Computed values

1. adsorbed H atom on the bare (111) surface of silver, coverage 0.87 per nm²: r²SCAN+rVV10 closest bonding distance of adsorbate H to surface Ag 1.91 Å